{"formula": "Nb-Mn-Co compound NbMn2Co3", "sg": "Cmmm, #65", "xc": "r2SCAN", "Nb 4d PDOS at EF (states/eV/Nb atom)": 0.55, "Mn 3d PDOS at EF (states/eV/Mn atom)": 0.22, "Co 3d PDOS at EF (states/eV/Co atom)": 0.19}